Computed values

[SevenNet-0 (machine-learned potential)] Mg2SiTe3Se (space group Cm) (remark: doubtful: it relaxed to a cell whose proportions differ from the given one's by over 8%): transverse speed of sound in a polycrystal = 1.532 km/s, elastic Debye temperature = 160.3 K
[HISS] Ga4AlP5 (space group I-4): transverse speed of sound in a polycrystal = 4.008 km/s, elastic Debye temperature = 486.7 K
[DFT-PBEsol] TaKO3 (space group Cmmm, orthorhombic): transverse speed of sound in a polycrystal = 3.093 km/s, elastic Debye temperature = 433.8 K; vs observed: TaKO3 (Pm-3m): Debye temperature = 311 K (single crystal)
[DFT-PBEsol] SnPbAg2S2Se2 (space group C2, monoclinic): transverse speed of sound in a polycrystal = 1.290 km/s, elastic Debye temperature = 148.4 K
[PET-OMat-S (machine-learned potential)] Zn3AuCu2La3Mg3 (space group Imm2, orthorhombic): transverse speed of sound in a polycrystal = 1.561 km/s, elastic Debye temperature = 187.8 K
[DFT-HSE06] AuFe2Zn (space group P4/mmm): transverse speed of sound in a polycrystal = 2.286 km/s, elastic Debye temperature = 312.0 K
[MACE-MPA-0 (machine-learned potential)] Pt3Mn6WMo2 (space group C2/m, monoclinic): transverse speed of sound in a polycrystal = 2.553 km/s, elastic Debye temperature = 351.9 K
[PET-MAD-S 1.6 (machine-learned potential)] Ag5CuHf6 (space group Cmm2, orthorhombic): transverse speed of sound in a polycrystal = 2.006 km/s, elastic Debye temperature = 251.0 K
[DFT-PBEsol] ZnAg2SiS2TeSe (space group Cm, monoclinic): transverse speed of sound in a polycrystal = 1.875 km/s, elastic Debye temperature = 221.1 K
[DFT-PBEsol] Ti4PbO9 (space group C2, monoclinic): transverse speed of sound in a polycrystal = 1.958 km/s, elastic Debye temperature = 277.0 K
[DFT-PBEsol] PbAl2Fe3 (space group P-3m1, trigonal): transverse speed of sound in a polycrystal = 3.016 km/s, elastic Debye temperature = 426.0 K
[DFT-PBEsol] MnGeF6 (space group P-1, triclinic): transverse speed of sound in a polycrystal = 2.485 km/s, elastic Debye temperature = 340.5 K
[MACE-MPA-0 (machine-learned potential)] Ni3CaSr2Si6 (space group C2/m, monoclinic): transverse speed of sound in a polycrystal = 3.546 km/s, elastic Debye temperature = 442.3 K
[MACE-MPA-0 (machine-learned potential)] Co9CuPd2 (space group Immm): transverse speed of sound in a polycrystal = 3.102 km/s, elastic Debye temperature = 451.2 K
[MACE-MPA-0+D3(BJ) (machine-learned potential)] CsLiSnBr2Cl4 (space group C2): transverse speed of sound in a polycrystal = 1.106 km/s, elastic Debye temperature = 115.3 K
[DFT-PBEsol] PBiO5 (space group C2/c, monoclinic): transverse speed of sound in a polycrystal = 2.388 km/s, elastic Debye temperature = 329.7 K
[MACE-MPA-0 (machine-learned potential)] Mn3WMo2Nb3Ta3 (space group Imm2, orthorhombic): transverse speed of sound in a polycrystal = 2.768 km/s, elastic Debye temperature = 368.9 K
[DFT-PBEsol] Al2IrRu2Mo (space group I4mm, tetragonal): transverse speed of sound in a polycrystal = 3.484 km/s, elastic Debye temperature = 484.1 K
[DFT-HSE06] TaWNiCu (space group Pmmm): transverse speed of sound in a polycrystal = 2.273 km/s, elastic Debye temperature = 316.5 K
[DFT-r2SCAN] InNa2Gd3S6 (space group C2/m, monoclinic): transverse speed of sound in a polycrystal = 2.385 km/s, elastic Debye temperature = 271.4 K
[PET-MAD-S 1.6 (machine-learned potential)] HgZnCu4Cd2Ba2 (space group C222, orthorhombic): transverse speed of sound in a polycrystal = 1.456 km/s, elastic Debye temperature = 173.6 K
[PET-OMAD-S (machine-learned potential)] AlRhF6 (space group R-3): transverse speed of sound in a polycrystal = 3.168 km/s, elastic Debye temperature = 461.5 K
[DFT-PBEsol] Sc2Se2Te (space group Immm): transverse speed of sound in a polycrystal = 2.490 km/s, elastic Debye temperature = 277.9 K
[DFT-r2SCAN] AlAg2BSe4 (space group I-4, tetragonal): transverse speed of sound in a polycrystal = 1.816 km/s, elastic Debye temperature = 218.4 K